Calculated properties

According to LDA, a free-standing 2D crystal of indium monoselenide has an average in-plane Young's modulus Y$_{2D}$ of 53.01 N/m.
According to BLYP, a free-standing 2D crystal of cadmium(II) iodide (remark: doubtful: the result may have an error that comes from the set-up or the analysis) has an average in-plane Young's modulus Y$_{2D}$ of 6.590 N/m.
At the MACE-MPA-0+D3(BJ) (machine-learned potential) level, a free-standing 2D crystal of NpSO$_{5}$ shows an average in-plane Young's modulus Y$_{2D}$ of 34.73 N/m.
At the PBEsol level, a sheet of In2Si2P3Br3 shows an average in-plane Young's modulus Y$_{2D}$ of 47.31 N/m.